Calculated properties

At the r2SCAN+rVV10 level, a surface Ta atom (bonded to 5 N, and to C of the adsorbate; 0.6 Å below the adsorbate-free surface's top heavy atom; one of 3 alike) beside intact adsorbed hexafluorobutadiene on adsorbate-free cubic-phase TaN(100) with structural distortion (adsorption density 0.65 nm⁻²) (remark: the thin slab distorts; the surface is metastable, as it has a lower form; at best metastable, as a reacted form is lower) shows a d_min(Ta–N) of 2.20 Å, a d_max(Ta–N) of 2.30 Å and a d(Ta–C_ads) of 2.28 Å. At the r2SCAN+rVV10 level, an O atom (in a molecule with no bond to the surface; bonded to H and C; donating an H bond to N) of intact adsorbed iPrOH on amorphous Si3N4 with 4.3 NH2 and 4.3 NH per nm² (coverage 0.86 per nm²) (remark: one small patch, and a learned potential made the glass; the surface is metastable, as it has a lower form) shows an O–H bond length of 0.99 Å, an O–C bond length of 1.43 Å, a H···N hydrogen-bond length (as donor) of 1.92 Å and a Δz above the uppermost heavy atom of the adsorbate-free surface of -0.3 Å. According to DD-RSH-CAM, Ta incorporated on the Cd sublattice in zinc-blende CdTe in F-43m has a Ta–Te nearest-neighbour bond length for charge 0 of 2.75 Å and an off-center distance of the Ta dopant, charge state 0 of 0.12 Å. At the rev-vdW-DF2 level, an ordered monolayer of the thiol C10H5F17S (R-SH → RS* + H*, R = 1H,1H,2H,2H-perfluorodecyl, H* on a surface anion) on pristine (001) facet of monoclinic-phase ZrO2 (1.86 molecules/nm², 1 per cell) (remark: this kind of calculation missed its lab check; such changes were mostly too negative; the surface may rebuild to a lower form) shows a WF shift vs. uncoated substrate (flat-band vacuum-level step) of -0.17 eV. At the RPBE on r2SCAN geometries level, Au on Ru's site in amorphous Ru80P20 (mean over sites) (remark: not checked against measurements; a learned potential made the glass; sites were chosen for an easy hop of the host's atom) shows an E_bind to an adjacent Ru vacancy (> 0 for attraction) of 0.42 eV and an E_m into a neighbouring V_Ru of 0.57 eV. At the PW6B95-D3(BJ) on a saddle from the learned potential OrbMol-v2 level, the formation of [Cu(SiH2Cl)(acac)Cl] from [Cu(acac)] and SiH2Cl2 by gas-phase oxidative addition (acac: acetylacetonate) (remark: not checked against measurements; DFT didn't confirm this saddle) shows a triplet-path TS energy relative to the isolated reactants (electronic, no ZPE) of 139.8 kJ mol⁻¹. At the r²SCAN level, Mg on In's site next to Mo on In's site in bixbyite In2O3 in Ia-3 (charge +2, on the In site with 6 O at 2.18 Å and the In site with 6 O at 2.13 to 2.23 Å) shows an atoms-in-molecules (AIM) charge of one indium atom 2.9 Å from the defect's center of 1.93 e, an atoms-in-molecules (AIM) charge of one oxygen atom 3.0 Å from the defect's center of -1.16 e, a q_Bader(O) at 3.5 Å from the defect centre (mean of 2 atoms, lower-valued of 2 distinct sets there) of -1.33 e, a Bader charge of one O atom 3.5 Å from the defect center (higher value of the 2 types at that distance) of -1.16 e, an atoms-in-molecules (AIM) charge of one indium atom 3.6 Å from the defect's center of 1.93 e and an atoms-in-molecules (AIM) charge of one indium atom 4.0 Å from the defect's center of 1.93 e. At the r²SCAN level, diffusion of C along the Mo(110)–TiN(111) coincidence boundary, TiN being Ti-terminated (14:13 coincidence cell, rotation angle 0.8°, TiN strained by 0.2% and -2.7%) (remark: this method missed its lab check; an idealized interface) shows a relative stability of substitutional C (energy above the lowest-energy C state there) of 2.90 eV and a relative energy of interstitial C, referenced to the most stable C state there of 0.00 eV. At the r2SCAN+rVV10 level, the reaction CH3* + H* → CH4(g) (recombinative desorption) at two top atoms that face each other across a trough (Si-CH3 and Ge-H) on otherwise hydrogen-terminated Si(110) surface (slab area 1.25 nm² per cell) shows an out-of-plane dipole moment change per cell from the starting surface to the transition state (outward positive) of 0.08 e Å, a net charge on the reacting Si atom from Hirshfeld population analysis of the transition state of 0.12 e, a net charge on the reacting Ge atom from Hirshfeld population analysis of the transition state of -0.03 e, a net charge on the reacting H atom from Hirshfeld population analysis of the transition state of 0.02 e, a net charge on the reacting C atom from Hirshfeld population analysis of the transition state of -0.14 e and a change in outward dipole moment per cell from the pre-reaction to the post-reaction surface (any gaseous product removed) of -0.11 e Å. At the PBEsol ΔSCF on r2SCAN+rVV10 geometries level, an N atom (in C6H18N3Sn; bonded to 2 C and Sn; one of 2 alike) of the adsorbed product of the step N-H* + Sn(NMe2)4 → N-Sn(NMe2)3* + HNMe2 on AlN (10-10) face with all top aluminum sites singly occupied by NH2 and all top nitrogen sites singly occupied by hydrogen (adsorption density 1.08 nm⁻²) (remark: not checked against measurements; the product may have lower forms) shows a XPS chemical shift of N 1s relative to nitrogen bonded to 2 C and Sn in gaseous tetrakis(dimethylamino)tin of -2.06 eV. At the RPBE//r2SCAN+rVV10 level, the etch step (*Br)(*P)InBr2 → the surface without it + InBr3(g) (InBr3 leaving; once the site has reacted with 3 Br2) on clean InP(110) slab (1.47 nm^2 surface supercell) (remark: not checked against measurements) shows a ΔE to the separated products of 0.38 eV and a desorption energy of the volatile product of 0.70 eV. At the CCSD(T)//ωB97X-D3(BJ) level, the gas-phase dissociative electron attachment e⁻ + Rh(NMe2)2 → Rh(NMe2) + NMe2⁻ (remark: not checked against measurements) shows a thermodynamic threshold energy at 0 K of 2.47 eV.